Computed values

Calculations on RhCuZn2 [P4/mmm] with r2SCAN yield an average Rh Bader charge of -0.59 e, an average Cu Bader charge of -0.04 e and an average Zn Bader charge of 0.31 e.
Calculations on Sr9Sb3N2 [P-3m1] with r2SCAN+rVV10 yield an average Sr Bader charge of 1.27 e, an average Sb Bader charge of -2.20 e and an average N Bader charge of -2.00 e.
With r2SCAN, we obtain for La3PdPt3 [Imm2] an average La Bader charge of 1.56 e, an average Pd Bader charge of -0.78 e and an average Pt Bader charge of -1.31 e.
With r2SCAN+U, we obtain for BaMo2(PO4)3 [R-3c] an average Ba Bader charge of 1.72 e, an average Mo Bader charge of 2.33 e, an average P Bader charge of 3.90 e and an average O Bader charge of -1.51 e.
With r2SCAN, we obtain for Ra2RuF8 [C2/m] an average Ra Bader charge of 1.78 e, an average Ru Bader charge of 2.22 e and an average F Bader charge of -0.72 e.
With r2SCAN, we obtain for WMo5 [C2/m] an average W Bader charge of -0.19 e and an average Mo Bader charge of 0.04 e.
With r2SCAN+U+rVV10, we obtain for LiMnCl4 [P-1] an average Li Bader charge of 0.91 e, an average Mn Bader charge of 1.60 e and an average Cl Bader charge of -0.63 e.
With r2SCAN, we obtain for B2 TmZn an average Tm Bader charge of 1.38 e and an average Zn Bader charge of -1.38 e.
Calculations on W4Cr2Al3C3 [C2/c] with r2SCAN yield an average W Bader charge of 0.29 e, an average Cr Bader charge of 0.68 e, an average Al Bader charge of 0.75 e and an average C Bader charge of -1.60 e.
Calculations on BaCdP [C2/m] with r2SCAN+rVV10 yield an average Ba Bader charge of 1.29 e, an average Cd Bader charge of 0.12 e and an average P Bader charge of -1.42 e.
With r2SCAN, we obtain for Ca2MnPt4Si3 [P-4m2] an average Ca Bader charge of 1.44 e, an average Mn Bader charge of 0.83 e, an average Pt Bader charge of -1.57 e and an average Si Bader charge of 0.85 e.
With r2SCAN, we obtain for Y3NS2 [Immm] an average Y Bader charge of 1.77 e, an average N Bader charge of -2.06 e and an average S Bader charge of -1.62 e.
With r2SCAN, we obtain for Sr2MgCu4Si3 [P-4m2] an average Sr Bader charge of 1.34 e, an average Mg Bader charge of 1.48 e, an average Cu Bader charge of -0.59 e and an average Si Bader charge of -0.61 e.
Calculations on Ca4CrCo2C5 [C2/m] with r2SCAN yield an average Ca Bader charge of 1.43 e, an average Cr Bader charge of 0.55 e, an average Co Bader charge of -0.39 e and an average C Bader charge of -1.10 e.
With r2SCAN, we obtain for Ba2Au3InAl4 [P-4m2] an average Ba Bader charge of 1.24 e, an average Au Bader charge of -2.20 e, an average In Bader charge of -0.57 e and an average Al Bader charge of 1.17 e.
Calculations on C10H17Cl5ORuS2 [P-1] with r2SCAN+rVV10 yield an average Ru Bader charge of 0.91 e, an average H Bader charge of 0.07 e, an average C Bader charge of 0.10 e, an average O Bader charge of -1.22 e, an average S Bader charge of 0.02 e and an average Cl Bader charge of -0.37 e.
With r2SCAN, we obtain for YNi2As2 [I4/mmm] an average Y Bader charge of 1.73 e, an average Ni Bader charge of -0.12 e and an average As Bader charge of -0.74 e.
Calculations on La4B2N5 [C2/m] with r2SCAN yield an average La Bader charge of 1.82 e, an average B Bader charge of 1.26 e and an average N Bader charge of -1.96 e.
Calculations on RbMnCrF6 [P312] with r2SCAN+U yield an average Rb Bader charge of 0.94 e, an average Mn Bader charge of 1.65 e, an average Cr Bader charge of 2.05 e and an average F Bader charge of -0.77 e.
Calculations on indium tellurate [P42/mnm] with r2SCAN yield an average In Bader charge of 2.05 e, an average Te Bader charge of 3.47 e and an average O Bader charge of -1.26 e.
With r2SCAN, we obtain for La3Mg3Ru2 [C2/m] an average La Bader charge of 0.94 e, an average Mg Bader charge of 0.45 e and an average Ru Bader charge of -2.08 e.
With r2SCAN, we obtain for V4WRh [C2/m] an average V Bader charge of 0.55 e, an average W Bader charge of -0.80 e and an average Rh Bader charge of -1.39 e.
Calculations on La2Rh4As3P [P-4m2] with r2SCAN yield an average La Bader charge of 1.60 e, an average Rh Bader charge of -0.44 e, an average As Bader charge of -0.33 e and an average P Bader charge of -0.42 e.
With r2SCAN+rVV10, we obtain for Cs2KTlCl4 [P2/m] an average Cs Bader charge of 0.85 e, an average K Bader charge of 0.86 e, an average Tl Bader charge of 0.72 e and an average Cl Bader charge of -0.82 e.
With r2SCAN, we obtain for La2NiRhZn4 [Amm2] an average La Bader charge of 1.36 e, an average Ni Bader charge of -0.71 e, an average Rh Bader charge of -1.09 e and an average Zn Bader charge of -0.23 e.
With r2SCAN, we obtain for CuAuGa [Ama2] an average Cu Bader charge of 0.17 e, an average Au Bader charge of -0.66 e and an average Ga Bader charge of 0.50 e.
Calculations on CsAlSi3O8 [P-1] with r2SCAN yield an average Cs Bader charge of 0.91 e, an average Al Bader charge of 2.59 e, an average Si Bader charge of 3.35 e and an average O Bader charge of -1.69 e.
Calculations on Ca9In4 [I4/m] with r2SCAN yield an average Ca Bader charge of 1.23 e and an average In Bader charge of -2.69 e.
Calculations on Sm(IO3)3 [P21/c] with r2SCAN yield an average Sm Bader charge of 2.35 e, an average I Bader charge of 2.71 e and an average O Bader charge of -1.16 e.
With r2SCAN, we obtain for Y2SiO4(CO3) [P-1] an average Y Bader charge of 2.33 e, an average Si Bader charge of 3.31 e, an average C Bader charge of 2.40 e and an average O Bader charge of -1.48 e.
Calculations on Ba2NiPdZn6 [Fm-3m] with r2SCAN yield an average Ba Bader charge of 1.21 e, an average Ni Bader charge of -0.70 e, an average Pd Bader charge of -1.05 e and an average Zn Bader charge of -0.11 e.
With r2SCAN, we obtain for rubidium dodecahydro-closo-dodecaborate [Fm-3] an average Rb Bader charge of 0.89 e, an average B Bader charge of 0.50 e and an average H Bader charge of -0.65 e.